Computed values

Within RPBE at r2SCAN's lattice, the Li_i defect in α-GaN (charge +1, C3v symmetry, local vibrational mode: the 2nd highest of 2, in a phonon gap) (remark: its lab check passed, but had no case like this) is found to have a ν_harm of 487 1/cm.
Within r2SCAN+rVV10, the reaction O-Sn(NMe2)3* + O → O-SnO(NMe2)2* + NMe2 (ligand's substitution by a radical; following O-H* + Sn(NMe2)4 → O-Sn(NMe2)3* + HNMe2; the grafted Sn is bonded to one O and one OH of the surface) on hydroxylated rutile SnO2(110) with 4.7 terminal OH and 4.7 bridging OH per nm² (A = 1.29 nm² per surface cell) (remark: sensitive to the slab's thickness; the starting surface has a lower form) is found to have a ΔE_ZPE of the overall reaction, from separated reactants to separated products of -0.09 eV.